We ran PBEsol on Pb$_2$MgMoO$_6$ (C2/m) (remark: doubtful) and found that its extinction coefficient at 589 nm is 0.251.
When PbGe$_2$Si$_5$ (Pmm2) (2 GPa) is calculated with HSE06 (remark: doubtful), the extinction coefficient at 589 nm is 0.313.
We ran r2SCAN on Na$_2$CdGeS$_4$ (Pmn2$_1$) (remark: doubtful) and found that its extinction coefficient at 589 nm is 0.000.
We ran PBEsol on HfCoC$_2$ (P4/nmm) (remark: doubtful: two programs disagree under PBEsol) and found that its extinction coefficient at 589 nm is 2.836 and its extinction coefficient at 193 nm is 2.135.
We ran PBEsol on B4N2AsSb (P-4m2) and found that its extinction coefficient at 589 nm is 0.461, its refractive index at a wavelength of 193 nm is 2.705 and its extinction coefficient at 193 nm is 2.188.
When In$_5$GaAs$_3$Sb$_3$ (Pmm2) is calculated with TASK (remark: doubtful), the extinction coefficient at 589 nm is 0.692.
We ran HSE06 on Pb$_3$CdSe$_4$ (Amm2) (remark: doubtful) and found that its extinction coefficient at 589 nm is 0.893.
When Ag$_4$C$_4$N$_4$Te$_3$S (Pm) (+3% (001) biaxial strain) is calculated with evGW0@r2SCAN (remark: doubtful), the extinction coefficient at 589 nm is 0.000.
When CrW$_3$C$_2$N$_2$ (P$\bar{6}$m2) is calculated with PBEsol (remark: doubtful: two programs disagree under PBEsol), the extinction coefficient at 589 nm is 3.346 and the extinction coefficient at 193 nm is 2.162.
We ran r2SCAN on InGa3PSb3 (Amm2) (-1.5% biaxial strain in the (100) plane) (remark: doubtful) and found that its extinction coefficient at 589 nm is 1.063.
We ran PBEsol on BaLuCuFeO$_5$ (P4mm) (remark: not the ground state; doubtful: two programs disagree under PBEsol) and found that its extinction coefficient at 589 nm is 0.789.
When Sr$_4$Al$_2$Ge$_2$AsP (Pm) is calculated with mTASK (remark: doubtful), the extinction coefficient at 589 nm is 0.791.
When As$_4$Se$_2$S$_3$ (C2/c) (uniaxial [100] strain of -3.6%, laterally clamped) is calculated with revPBE0 (remark: doubtful), the extinction coefficient at 589 nm is 0.003.
We ran HSE06 on Ag$_2$HgSnS$_2$Se$_2$ (Fmm2) (remark: doubtful) and found that its extinction coefficient at 589 nm is 0.587.
We ran r2SCAN on Mo$_3$Al$_2$ (P4/mbm) (10 GPa) (remark: doubtful: two programs disagree under PBEsol) and found that its extinction coefficient at 589 nm is 2.287.
We ran r2SCAN on Hg$_3$BiI$_3$ (Pm) (-4.5% [010] uniaxial strain) (remark: doubtful: two programs disagree under PBEsol) and found that its extinction coefficient at 589 nm is 0.721.
When KBaHgSb (F$\bar{4}$3m) is calculated with PBEsol (remark: doubtful), the extinction coefficient at 589 nm is 3.859.
We ran r2SCAN on Nb2RuCo3 (R-3m) (remark: doubtful: two programs disagree under PBEsol) and found that its extinction coefficient at 589 nm is 4.312.
We ran SCAN on CaYPd$_4$Si$_2$P$_2$ (P4mm) (+3% [110] uniaxial strain) (remark: doubtful) and found that its extinction coefficient at 589 nm is 2.438.
We ran PBEsol on elemental chromium (Im$\bar{3}$m) (-1% (001) biaxial strain) (remark: doubtful: two programs disagree under PBEsol) and found that its extinction coefficient at 589 nm is 4.188 and its extinction coefficient at 193 nm is 1.965.
We ran PBEsol on V2Cu5Pd (P-4m2) (remark: doubtful) and found that its extinction coefficient at 589 nm is 2.981.
When Hf$_2$V$_6$SiGe$_3$ (C2) is calculated with r2SCAN+rVV10 (remark: doubtful), the extinction coefficient at 589 nm is 3.279.
When Zn$_5$HgTe$_6$ (P1) is calculated with PBEsol (remark: doubtful: two programs disagree under PBEsol), the extinction coefficient at 589 nm is 1.588.
We ran MN12-SX on Pb$_4$SSe$_2$Te (Cccm) (remark: doubtful) and found that its extinction coefficient at 589 nm is 0.521.